Within ωB97M-V//ωB97X-D3(BJ), gaseous SiMe2(CF3) (name: dimethyl(trifluoromethyl)silicon) is found to have a ΔE_relax (cation, neutral geometry → cation geometry) of -1.06 eV and a ΔE for anion relaxation from the neutral equilibrium structure of -0.69 eV.

an isolated pair of neutral Mo and Au atoms (lowest electronic state found, spin-unrestricted) was studied in scalar-relativistic LDA (remark: unlike r2SCAN's), where its Nα − Nβ at R = 0.7 Å equals 3 and its Nα − Nβ at R = 1.5 Å equals 3.

gaseous Sn(SH) (name: (sulfanyl)tin) was studied in ωB97X-D3(BJ), where its ZPVE equals 0.230 eV.

Interstitial As diffusion in c-Si (path: the lowest for long-range travel, charge -1) was studied in r²SCAN, where its activation barrier for hopping equals 0.59 eV.

KS2Zr (R-3m, rhombohedral) (at the r2SCAN equilibrium geometry) was studied in r2SCAN + spin-orbit coupling + Boltzmann transport with a constant mean free path (remark: not checked against measurements; the lattice has imaginary phonons at 295 K in one or more functionals), where its Δρ⊥/ρ0 (orbital, averaged over three axes, Bλ = 100 T·nm) equals 0.28 %, its Δρ⊥/ρ0 (orbital, averaged over three axes, Bλ = 1000 T·nm) equals 19 %, its three-axis-averaged longitudinal orbital magnetoresistance at Bλ = 100 T·nm equals 0.087 % and its three-axis-averaged longitudinal orbital magnetoresistance at Bλ = 1000 T·nm equals 6.4 %.

a 5-atom Co cluster on bare NiAl(110) (lowest heaped or upright form) was studied in r2SCAN+rVV10, where its shortest Co-Co distance in the cluster equals 2.25 Å, its distance to the nearest surface Al atom equals 2.37 Å, its net Bader charge of the cluster equals -1.04 e, its Σm_Hirshfeld over the cluster atoms (spin only) equals 9.8 Bohr magnetons and its adhesion energy relative to the free cluster frozen in its supported geometry (positive = bound) equals 8.87 eV.

Within LC-ωPBE-D3(BJ)/SMD//B3LYP-D4, aqueous Ti–N bond cleavage by HF and H3O⁺ in the Ti(OH)3-NHTi(OH)3 cluster model of an oxidized titanium nitride surface (route starting with metal binding of the new group, in 1 M pre-associated etchant with 3 extra explicit solvent waters) (remark: this method missed its lab check; includes the metal's uptake of water; the metal may hold too few waters; forms with a further bridge, which can be much lower, were left out) is found to have a Gibbs free energy of association of the separated reactants into the reactant complex at 25 °C of -50.6 kJ mol⁻¹, a ΔG of TS1 for Ti-F bond formation at 25 °C with respect to the separate reactants of -33.2 kJ mol⁻¹, a Gibbs free energy of the intermediate (bond intact, new non-water ligand on the metal) relative to the separated reactants at 25 °C of -85.9 kJ mol⁻¹, a free energy of the second transition state (Ti–N bond breaking) relative to the isolated reactants at 25 °C of -58.5 kJ mol⁻¹ and a Gibbs free energy of the product complex relative to the separated reactants at 25 °C of -143.1 kJ mol⁻¹.

Ge-H scission by HF (aq., GeH(SiH3)(OH)-H cluster for SiGe) (3 additional explicit water molecules, 1 M etchant, associative mechanism) was studied in r2SCAN-D4/SMD//B3LYP-D4 (remark: this method missed its lab check; the change with temperature is unreliable; ωB97M-V's barriers for Ge and SiGe are far above those from measured etch rates), where its log₁₀(k_TST/s⁻¹) per bond (80 °C, [etchant] = 1 M) equals -4.2.

Within rev-vdW-DF2, splitting of CHOH* into co-products CH* and OH* on the (110) face of tungsten is found to have a breaking C-O bond distance at the TS of 1.75 Å, an imaginary frequency of the transition state (magnitude, rigid slab) of 337 cm-1, a transition-state net Bader charge of the adsorbate of -0.99 e and a zero-point energy correction to the forward activation energy of -0.03 eV.

a substrate-free Hf0.5Zr0.5O2 film with a thickness of 6 cation layers, cut parallel to the (010) plane of the polar Pca21 crystal (polar axis along c, alternating Hf and Zr planes, 2 HF adsorbed per 27 Å² surface cell on each side) was studied in one-shot HSE06 on r2SCAN+rVV10 orbitals and geometries (remark: not checked against measurements; sensitive to the arrangement of H; the k-mesh can miss a band edge), where its EA (bulk band edge, mean of both faces) equals 2.89 eV.

gaseous WH2Cl3⁺ (cation of: trichlorodihydridotungsten) was studied in ωB97M-V//ωB97X-D3(BJ), where its multiplicity of the most stable spin state equals 1.

Within ωB97M-V/SMD//B3LYP-D4, the intermediate in the aqueous cleavage of the Zr-N bond of ZrF3-NHZr(OH)3 (a cluster model of the oxidised surface of a nitride of Zr) by F⁻ (3 further explicit waters, etchant at 1 mol/L, a path on which the metal first binds the new group; at this point: with the bond whole and a new group other than water on the metal) is found to have a WBI of the Zr–N bond to the leaving group of 0.44, an IAO partial charge of the central Zr of 1.84 e, a charge of the departing N atom in the intrinsic atomic orbital basis of -1.01 e and a Wiberg bond order of the new Zr–O bond of 0.62.

gaseous MoCp(CO)2 (name: dicarbonyl(cyclopentadienyl)molybdenum) was studied in PBE0-D3(BJ)//ωB97X-D3(BJ), where its vertical IP equals 7.16 eV.

gaseous CH2FI (name: fluoroiodomethane) was studied in B2GP-PLYP-D3(BJ)//ωB97X-D3(BJ) (remark: not checked against measurements; not a one-electron transition, so may not be a spectrum's first strong band), where its vertical detachment energy of the anion (weakly bound fragments) equals 3.16 eV.

Within TASK, a regular near-interface C-C bond in SiO2/polar-face 4H-SiC (model 4) (1.1 Å into the 4H-SiC from interface 1, the Si face, (0001), of 4H-SiC against SiO2, at a site bonded to 1 C + 3 Si) (remark: one site in one model; one charge is only metastable; the defect moves or rebonds away from this site; the same calculation in HSE06 missed its lab check) is found to have an Et − Ev (+2/0), 4H-SiC of -0.44 eV and an Et − Ev (+1/0), 4H-SiC of -1.63 eV.

Within LAK ΔSCF on r2SCAN geometries, the nearest metal to an H on metal at an O vacancy holding one H (charge -1; with two electrons trapped on metals) in amorphous InGaZnO4 quenched at 3 K/ps (remark: not checked against measurements; a learned potential made the glass; without the cell's charged background, about 0.2 eV higher per unit of positive charge; most sites may ionize in a larger cell; some sites include a lasting rearrangement of the glass; most sites are probably less stable than at charge +1) is found to have a mean Ga 2p core-level binding-energy shift over 6 Ga sites (relative to the Ga mean in the defect-free film) of -0.17 eV, a lowest Ga 2p chemical shift from the mean gallium binding energy in the defect-free film (6 sites where the atom is gallium) of -0.64 eV and a Ga 2p core-level binding energy shift relative to the Ga average in the defect-free film (maximum over 6 sites where the atom is Ga) of 0.14 eV.